{"compound": "TiPtSi", "space_group": "F-43m", "system": "(110) surface, 8.3 Å film", "method": "HSEsol", "calculated VBM–CBM gap [eV]": 0.53}
{"compound": "Ga2TeSe", "space_group": "P-3m1", "method": "optB86b-vdW", "hole conductivity effective mass (directional harmonic mean) [m_0]": 0.116}
{"compound": "rhombohedral ZrNCl", "space_group": "R-3m, #166", "system": "2D form, 2 layers", "method": "DFT (r2SCAN)", "CBM depth below vacuum [eV]": 4.75}
{"compound": "W2Mo2Te5SSe2", "space_group": "Cm", "system": "neutral F interstitial, 24-atom cell, from the pure elements", "method": "rVV10", "formation energy E_f [eV]": -1.73}
{"compound": "tetragonal ordered MgSn0.5Si0.5N2", "space_group": "I-4, #82", "system": "Si_i× center, 32-atom cell, from the pure elements", "method": "PET-OMat-S (machine-learned potential)", "formation energy E_f [eV]": 4.23}
{"compound": "TaN", "system": "(11-20)-cut slab, about 7 Å thick, with W for the outermost Ta", "method": "hybrid DFT (HSE06)", "calculated VBM–CBM gap [eV]": 0.00}
{"compound": "rock-salt CsCl", "system": "(110) face, 9.7 Å film", "method": "hybrid DFT (HSE06)", "CBM depth below vacuum [eV]": 1.04}
{"compound": "rutile-type RuO2", "system": "Va_Ru× center, 24-atom cell", "method": "DFT-PBE", "electronic DOS in a window of about ±0.4 eV centered on the Fermi energy [states/eV per atom]": 0.532}